{"formula": "Pt7Sn8RuS8", "sg": "P1", "xc": "r²SCAN", "modulus of rigidity [GPa]": 63, "modulus of elasticity [GPa]": 160}
{"formula": "cubic Sc₃In₅O₁₂", "sg": "No. 230", "xc": "HSE", "computed minimum direct band gap [eV]": 3.30}